SrCaO₂ (I4₁/amd, tetragonal) | PET-OMat-S (machine-learned potential) | lowest optical phonon at the zone centre (negative if imaginary) 139.0 cm⁻¹ | mean lattice thermal conductivity at 300 K 5.324 W/(m K) | lattice thermal conductivity across the c axis at 300 K 5.210 W/(m K) | lattice thermal conductivity along the c axis at 300 K 5.550 W/(m K) | mean lattice thermal conductivity at 300 K with a single isotope of each element 5.333 W/(m K)
Zn₂SnTe₂Se₂ (P2, monoclinic), under 6 GPa pressure | GGA-PBEsol | lowest optical phonon at the zone centre (negative if imaginary) 40.47 cm⁻¹
NaCd₂GaO₄ (I-42m, tetragonal) | GGA-PBEsol | lowest optical phonon at the zone centre (negative if imaginary) 91.38 cm⁻¹
LaPd₂Si (R-3m, rhombohedral) | r²SCAN | lowest optical phonon at the zone centre (negative if imaginary) 81.56 cm⁻¹
Zn3STe2 (P-3m1) | PET-OMAD-S (machine-learned potential) | lowest optical phonon at the zone centre (negative if imaginary) -56.72 cm⁻¹
Mn₂AlPb (I4mm, tetragonal), lattice parameters set to Mn₂AlGe values | HSE | lowest optical phonon at the zone centre (negative if imaginary) 85.71 cm⁻¹
Sc₂ZnAl (P4/mmm, tetragonal) | PET-OMAD-S (machine-learned potential) | lowest optical phonon at the zone centre (negative if imaginary) 159.9 cm⁻¹
Nb₃B₂ (P4/mbm, tetragonal) | GGA-PBEsol | lowest optical phonon at the zone centre (negative if imaginary) 191.1 cm⁻¹
N₃SO₂F (Cc, monoclinic), under 1.5 GPa pressure | HSE06+D3(BJ) | lowest optical phonon at the zone centre (negative if imaginary) 55.83 cm⁻¹
MgCd₂BeS₄ (Pm, monoclinic) | SevenNet-0 (machine-learned potential) | lowest optical phonon at the zone centre (negative if imaginary) 44.73 cm⁻¹
CaAg2SeTe (P3m1) | PET-OMAD-S (machine-learned potential) | lowest optical phonon at the zone centre (negative if imaginary) 52.97 cm⁻¹
TiNiIrSn (I-4m2, tetragonal), lattice parameters set to TiIrRhSn values | GGA-PBEsol (remark: doubtful: differences from other cells or methods may come from unequal k-meshes, smearings or other settings) | lowest optical phonon at the zone centre (negative if imaginary) 122.5 cm⁻¹
Pd₂In₃ (P-3m1, trigonal) | HISS | lowest optical phonon at the zone centre (negative if imaginary) 89.68 cm⁻¹
YCuTe₂ (P3m1, trigonal) | PET-OMAD-S (machine-learned potential) | lowest optical phonon at the zone centre (negative if imaginary) 70.74 cm⁻¹
CuSi (Immm, orthorhombic), under 7.5 GPa pressure | HSE | lowest optical phonon at the zone centre (negative if imaginary) 85.32 cm⁻¹
Cd₃Zn₃S₂Te₄ (Cm, monoclinic), +1.5% equibiaxial strain in (001), other strain components zero | PET-OMAD-S (machine-learned potential) | lowest optical phonon at the zone centre (negative if imaginary) 24.86 cm⁻¹